DFT results

Within MVS, YAl2GaN4 [Pm, no. 6] is found to have an electron effective mass of 0.28 m0.
Within rev-vdW-DF2, Cs2Ag2HfSe4 [C222, no. 21] is found to have an electron effective mass of 0.31 m0.
LiTaTe2 [P63/mmc, no. 194] was studied in PBEsol, where its electron effective mass equals 0.40 m0.
GaAlNAs [Cc] was studied in PBEsol, where its electron effective mass equals 0.11 m0.
La3BiSe3 [C2/m, no. 12] was studied in PBEsol, where its electron effective mass equals 0.43 m0.
NaLiCdSiS2Se2 [P1, no. 1] was studied in PBEsol, where its electron effective mass equals 0.23 m0.
Within revTPSS, Pb5SnSe3Te3 [P3m1, no. 156] (remark: doubtful) is found to have an electron effective mass of 0.13 m0.
Within LDA, KCdCl2Br [P4/mmm, no. 123] is found to have an electron effective mass of 0.20 m0.
Within r2SCAN, La4Lu2O9 [P3m1, no. 156] is found to have an electron effective mass of 2.34 m0.
Within r2SCAN, CaBeSi [F-43m] is found to have an electron effective mass of 0.39 m0.
MgLaAuP2 [P3m1, no. 156] was studied in LDA, where its electron effective mass equals 0.41 m0.
Within MVS, Mg2CdHgZn2Te6 [P2, no. 3] is found to have an electron effective mass of 0.17 m0.